Simulation summary

rev-vdW-DF2 run on SiF2I adsorbed on Si-terminated CoSi2(111) finished: nearest-neighbour Si_ads–Co_surf distance = 2.28 Å, shortest bond from adsorbate Si to surface Si = 2.89 Å, length of the F–Si bond in the adsorbed state = 1.62 Å, length of the Si–I bond in the adsorbed state = 2.51 Å